Computed values

Task: estimate the optB86b-vdW on r2SCAN geometries result for Au migration by the vacancy mechanism in NiAl (Pm-3m) (on Al's site, paired with a vacancy of Al, rich limits set by the pure elements or spontaneous vacancies, ignoring other compounds) (remark: the same calculation in r2SCAN missed its lab check; diffusion in real samples may be far faster).
Answer: E<sub>a</sub> for diffusion, equilibrium c<sub>v</sub>, Ni-rich 2.92 eV and E<sub>a</sub> for diffusion, equilibrium c<sub>v</sub>, Al-rich 3.98 eV

Q: What does RPBE//rev-vdW-DF2 give for the dissociation of adsorbed MoOF<sub>2</sub> into adsorbed MoF<sub>2</sub> and O on Mo(321) (remark: this method puts whole depositions too far uphill)?
A: The energy of reaction with all species adsorbed separately is -0.24 eV.

Q: What does DD-RSH-CAM give for Ir substituting for Al in 2H-AlN?
A: The r<sub>min</sub>(Ir–N), charge state q = +2 is 1.90 Å, the Ir off-site displacement, q = +2 is 0.16 Å, the r<sub>min</sub>(Ir–N), charge state q = +1 is 1.98 Å, the Ir off-site displacement, q = +1 is 0.19 Å, the r<sub>min</sub>(Ir–N), charge state q = 0 is 2.05 Å and the Ir off-site displacement, q = 0 is 0.13 Å.

Task: estimate the r2SCAN+rVV10 result for the reaction MoO2Cl2 → MoO2Cl* + Cl* at a full inhibitor layer of (dimethylamino)trimethylsilane (bound by SiMe3(NMe2) → SiC5H14N* + ½ H2; 1.9 per nm²) on clean Ru(0001) surface (1.57 nm² cell) (remark: the inhibitors move aside, over an unknown barrier).
Answer: QTAIM charge of the reacting Mo atom at the transition state 1.87 e and QTAIM charge of the reacting Cl atom at the transition state -0.55 e

Task: estimate the HSE06 on r2SCAN+rVV10 geometries result for layered hexagonal Al<sub>0.67</sub>Sc<sub>0.33</sub>N alloyed with La (16.7% of the cation sublattice), flat layers imposed (clamped to the wurtzite phase's (0001) plane at -2% biaxial strain, one quasi-random Al24Sc16La8N48 cell) (remark: not checked against measurements).
Answer: anion-aligned VBM shift from the wurtzite film 0.32 eV and conduction-band edge referenced to that of the wurtzite film, with anion-site alignment -0.45 eV

Q: What does transition-state theory on r2SCAN+rVV10 give for the reaction O-H* + HfCpCl3 → O-HfCl3* + CpH (HfCpCl3 = trichloro(cyclopentadienyl)hafnium) at a full inhibitor layer of bis(dimethylamino)dimethylsilane (bound by SiMe2(NMe2)2 + H* → SiC4H12N* + C2H7N; 1.7 per nm²), less one molecule per cell, on amorphous HfO<sub>2</sub> with 6.7 OH per 100 Å² of surface (1.19 nm² cell, gas at 10 Pa) (remark: not checked against measurements; a higher saddle may lie on the way; an unconfirmed saddle; includes a rearrangement of the surface; one patch of a glass that a learned potential made; other bonds change too; with estimated vibrations)?
A: The log10 of the site-normalised net rate (s⁻¹) at 150 °C, parallel reactions not considered is 4.1, the log10 of the site-normalised net rate (s⁻¹) at 250 °C, parallel reactions not considered is 4.0 and the log10 of the site-normalised net rate (s⁻¹) at 350 °C, parallel reactions not considered is 3.6.

Q: What does RPBE//PBE0-D3(BJ) give for the gas-phase reaction Al(C2H5)2(CH3O) → AlH(C2H5)(CH3O) + C2H4 (remark: the same calculation in ωB97M-V missed its lab check on main-group barriers)?
A: The ΔH‡ at 298 K for one step is 136.4 kJ mol⁻¹.

Q: What does rev-vdW-DF2 give for the reaction Ir(CF3C(O)CC(CF3)O)(CO)2* → Ir(CO)2* + CF3C(O)CC(CF3)O* on Ir(211)?
A: The Ir-C bond length in the transition state (breaking bond) is 2.56 Å, the magnitude of the imaginary frequency at the transition state in the rigid-slab approximation is 64 cm^-1, the net atomic Bader charges summed over the adsorbate in the transition state is -0.61 e and the zero-point energy correction to the forward activation energy is 0.01 eV.

Q: What does r2SCAN+rVV10 give for the reaction Si-CH3 + CH3OH → Si-OCH3 + CH4 of one molecule with one Si-CH3 bond in amorphous hydrogenated silicon carbonitride (a-SiCN:H) containing 39 at.% hydrogen (Si<sub>36</sub>N<sub>22</sub>C<sub>28</sub>H<sub>54</sub> model) (at one 1.86 Å bond picked as typical, with the attacked Si bonded to 3 N and 1 C, and the leaving C to 3 H and 1 Si at angles of 109°, 112° and 113° to the bond, with the molecule beside it, before it reacts) (remark: the glass is a bond-switching model)?
A: The r(Si_attacked–C_leaving) is 1.87 Å, the distance of the molecule's oxygen atom from the attacked silicon atom is 4.26 Å, the O–H distance (O from the molecule, H the transferred atom) is 0.97 Å and the leaving C–transferred H separation is 4.19 Å.

Task: estimate the ωB97X-D3(BJ) result for gaseous Ir(C5Me5)(CO)2⁻ (doublet, anion of: dicarbonyl(pentamethylcyclopentadienyl)iridium) (remark: the ion is at best metastable).
Answer: Hirshfeld charge of the iridium atom 0.03 e, Hirshfeld charge on the pentamethylcyclopentadienyl ligand -0.46 e, lowest carbonyl ligand Hirshfeld charge q(CO) -0.30 e, highest sum of the C and O Hirshfeld charges within one carbonyl ligand -0.27 e, Hirshfeld spin density on Ir 0.29 and Hirshfeld spin population on the pentamethylcyclopentadienyl ligand 0.26

Q: What does HSE06 (partly with r2SCAN force constants) + T-matrix and Boltzmann transport give for Fe substituting for Zn in rhombohedral ZnInGaO<sub>4</sub> (R3m, No. 160) (ordered model, charge +2, 4 unpaired electrons, no free-carrier scattering, 1e20 defects/cm³) (remark: the same calculation in r2SCAN missed its lab check on dopants that give free carriers; leaves out scattering by the defect's spin or reorientation; the real, disordered material conducts heat much less well)?
A: The average mass-only phonon-defect scattering rate at 0.5 THz is 0.00010 ns⁻¹, the average mass-only phonon-defect scattering rate at 1 THz is 0.0017 ns⁻¹, the average mass-only phonon-defect scattering rate at 1.5 THz is 0.0094 ns⁻¹, the average mass-only phonon-defect scattering rate at 2 THz is 0.037 ns⁻¹, the average mass-only phonon-defect scattering rate at 3 THz is 0.49 ns⁻¹ and the average mass-only phonon-defect scattering rate at 4 THz is 2.2 ns⁻¹.

Task: estimate the DFT-r2SCAN result for wurtzite-phase Al<sub>0.67</sub>Sc<sub>0.33</sub>N in which phosphorus occupies 2.08% of the anion positions (stress-free, one quasi-random Al32Sc16PN47 cell) (remark: the same calculation in r2SCAN+rVV10 missed its lab check).
Answer: high-frequency relative permittivity ε<sub>∞</sub> perpendicular to c 5.05 and ε<sub>zz</sub>^∞ (z ∥ c) 5.33

Task: estimate the unimolecular rate theory on ωB97M(2)//PBE0-D3(BJ) result for gaseous CH3CHCO (10 Pa in 100 Pa of N2) (remark: the same calculation in ωB97M-V missed its lab check on main-group rates; faster routes may be missing; the fastest channel needs a change of spin, so may be far slower).
Answer: log k upper limit (base 10, k in s⁻¹) for total one-step unimolecular decomposition at 100 °C -25.2, log k upper limit (base 10, k in s⁻¹) for total one-step unimolecular decomposition at 200 °C -16.5, log k upper limit (base 10, k in s⁻¹) for total one-step unimolecular decomposition at 300 °C -10.9, log k upper limit (base 10, k in s⁻¹) for total one-step unimolecular decomposition at 400 °C -7.1 and lower-limit temperature for total one-step unimolecular decomposition at 0.01 s⁻¹ 615 °C

Task: estimate the LAK on r2SCAN geometries result for an O atom (bonded to 2 In and 2 Zn; 3.13 Å from the defect) at interstitial H (charge -1; as a hydroxyl; nearest metals Zn at 2.4 Å, In at 2.6 Å, In at 2.7 Å, In at 2.7 Å and In at 2.8 Å) in amorphous InGaZnO_x (In/Ga/Zn molar ratio 5/1/3) (remark: such values missed their lab check; a learned potential made the glass; it may ionize in a larger cell; metals trap two of the electrons, and in HSE06 such forms are almost never as stable as charge +1).
Answer: ¹⁷O quadrupolar coupling constant C_Q -2.38 MHz

Q: What does r2SCAN + T-matrix and Boltzmann transport give for Ta substituting for C in zinc-blende SiC (charge +3, Ta relaxed off the site, like an interstitial beside a vacancy, no free-carrier scattering, 1e20 defects/cm³) (remark: this method missed its lab check on dopants that give free carriers; the defect's scattering is probably a little low; may not be converged in the phonon mesh)?
A: The phonon thermal conductivity k<sub>ph</sub> at 300 K for a Casimir length of 20 nm is 22.9 W/(m K), the phonon thermal conductivity k<sub>ph</sub> at 300 K for a Casimir length of 100 nm is 38.9 W/(m K) and the phonon thermal conductivity k<sub>ph</sub> at 300 K for a Casimir length of 1000 nm is 52.8 W/(m K).

Task: estimate the optB88-vdW//r2SCAN+rVV10 result for the reaction Ru(EtCp)2 → C14H17Ru* + H* (by C-H scission, on the surface's metal atoms; Ru(EtCp)2 = bis(ethylcyclopentadienyl)ruthenium) on pristine TiN(100) (1.16 nm² cell) (remark: not checked against measurements).
Answer: energy of the adsorbed products relative to the separated reactants, with surface annealing -0.58 eV